initially bare TiN(100), with N replaced by 2 O at 8.4 per nm², recoil ejection of TiO from the surface, kick along the outward normal to the group TiO as a whole with ligands that it shared with its neighbours, which has 3 Ti-O and 1 O-Ti bonds to the surface and whose Ti lies 0.61 Å below the highest atom, 0.71 nm² cell at 0 K
functional: PBEsol on r²SCAN geometries
remark: not checked against measurements
neutral TiO removal energy at frozen geometry: 13.45 eV

Ge(100)-(2×1) with one OH–H pair on every dimer, OH all on the same side of the row, recoil ejection of GeH from the surface, kick along the outward normal to the group GeH as a whole, which has 3 Ge-Ge bonds to the surface and whose Ge lies 2.12 Å below the highest atom, 1.28 nm² cell at 0 K
functional: HSE06 on r²SCAN geometries
remark: the same calculation in r2SCAN missed its lab check on differences between elements' cohesive energies
neutral GeH removal energy at frozen geometry: 5.83 eV

bare anatase TiO2(001), recoil ejection of O from the surface, kick along the outward normal to the O atom, which has 2 O-Ti bonds to the surface and lies 0.01 Å below the highest atom, 1.28 nm² cell at 0 K
functional: HSE06 on r²SCAN geometries
remark: not checked against measurements
single-point removal energy of neutral O with no geometry optimization: 8.13 eV

amorphous HfO2 with 6.7 OH per nm², then modified (OH replaced by F: 5.0 per nm²), recoil ejection of HfF from the surface, kick along the outward normal to the group HfF as a whole, which has 3 Hf-O and 2 Hf-F bonds to the surface and whose Hf lies 1.91 Å below the highest atom, 1.19 nm² cell at 0 K
functional: PBEsol on r²SCAN geometries
remark: not checked against measurements; a learned potential made the glass
neutral HfF removal energy at frozen geometry: 20.10 eV

initially bare Si(100), with buckled dimers (p(2×2)), then modified (added Br: 8.5 per nm²), recoil ejection of Br from the surface, kick along the outward normal to the Br atom, which has 1 Br-Si bond to the surface and is outermost, 1.18 nm² cell at 0 K
functional: RPBE on r²SCAN geometries
remark: the same calculation in r2SCAN missed its lab check on differences between elements' cohesive energies
single-point removal energy of neutral Br with no geometry optimization: 3.14 eV

surface obtained by adding 1.3 Cl atoms per nm² to bare Mo(100), recoil ejection of Cl from the surface, kick along the outward normal to the Cl atom, which has 2 Cl-Mo bonds to the surface and is outermost, 0.79 nm² cell at 0 K
functional: RPBE on r²SCAN geometries
remark: the same calculation in r2SCAN missed its lab check on differences between elements' cohesive energies
single-point removal energy of neutral Cl with no geometry optimization: 4.19 eV

initially bare cubic TaN(100), then modified (N replaced by 3 F: 5.2 per nm²), recoil ejection of F from the surface, kick along the outward normal to the F atom, which has 2 F-Ta bonds to the surface and is outermost, 0.77 nm² cell at 0 K
functional: r²SCAN
remark: not checked against measurements
single-point removal energy of neutral F with no geometry optimization: 6.06 eV

clean (110) face of rutile GeO2, recoil ejection of Ge from the surface, kick along the outward normal to the Ge atom, which has 5 Ge-O bonds to the surface and lies 1.48 Å below the highest atom, 1.07 nm² cell at 0 K
functional: r²SCAN
remark: not checked against measurements
single-point removal energy of neutral Ge with no geometry optimization: 15.12 eV

surface obtained by adding 18.2 Cl atoms per nm² to bare Cu(111), recoil ejection of CuCl from the surface, kick along the outward normal to the group CuCl as a whole with ligands that it shared with its neighbours, which has 1 Cu-Cu, 3 Cu-Cl and 2 Cl-Cu bonds to the surface and whose Cu lies 1.75 Å below the highest atom, 0.66 nm² cell at 0 K
functional: PBEsol on r²SCAN geometries
remark: the same calculation in r2SCAN missed its lab check on differences between elements' cohesive energies
neutral CuCl removal energy at frozen geometry: 3.77 eV

rearranged amorphous InGaZnO4 with OH, then modified by replacing OH with Cl (3.4 per nm²), recoil ejection of InCl from the surface, kick along the outward normal to the group InCl as a whole, which has 4 In-O bonds to the surface and whose In lies 1.89 Å below the highest atom, 1.16 nm² cell at 0 K
functional: PBEsol on r²SCAN geometries
remark: not checked against measurements; a learned potential made the glass
neutral InCl removal energy at frozen geometry: 7.69 eV

AlN(10-10), with one OH on each top Al and one H on each top N, recoil ejection of N from the surface, kick along the outward normal to the N atom, which has 4 N-Al bonds to the surface and lies 3.08 Å below the highest atom, 0.93 nm² cell at 0 K
functional: RPBE on r²SCAN geometries
remark: not checked against measurements
single-point removal energy of neutral N with no geometry optimization: 10.89 eV

Si0.5Ge0.5(100)-(2×1), with one H on each dimer atom, then modified (added O: 3.3 per nm²), recoil ejection of SiHO from the surface, kick along the outward normal to the group SiHO as a whole with ligands that it shared with its neighbours, which has 1 Si-Ge, 1 Si-O and 1 O-Si bonds to the surface and whose Si lies 1.36 Å below the highest atom, 1.22 nm² cell at 0 K
functional: r²SCAN+rVV10 on r²SCAN geometries
remark: not checked against measurements
neutral SiHO removal energy at frozen geometry: 9.87 eV

(0001)-oriented 4H-SiC surface bearing one H per top Si atom, recoil ejection of SiH from the surface, kick along the outward normal to the group SiH as a whole, which has 3 Si-C bonds to the surface and whose Si lies 1.49 Å below the highest atom, 0.98 nm² cell at 0 K
functional: r²SCAN+rVV10 on r²SCAN geometries
remark: not checked against measurements
neutral SiH removal energy at frozen geometry: 10.50 eV

reconstructed OH-terminated amorphous Al2O3 after addition of HCl at 0.9 per nm², recoil ejection of AlCl from the surface, kick along the outward normal to the group fragment of 1 Al and 1 Cl as a whole, which has 4 Al-O bonds to the surface and whose Al lies 2.50 Å below the highest atom, 1.11 nm² cell at 0 K
functional: r²SCAN
remark: not checked against measurements; a learned potential made the glass
frozen-atom removal energy (to take neutral fragment of 1 Al and 1 Cl far away with every atom frozen): 12.46 eV

initially bare Al(110), then modified (added F: 8.9 per nm²), recoil ejection of AlF from the surface, kick along the outward normal to the group AlF as a whole, which has 4 Al-F and 1 Al-Al bonds to the surface and whose Al lies 1.43 Å below the highest atom, 0.90 nm² cell at 0 K
functional: PBEsol on r²SCAN geometries
remark: the same calculation in r2SCAN missed its lab check on differences between elements' cohesive energies
neutral AlF removal energy at frozen geometry: 7.80 eV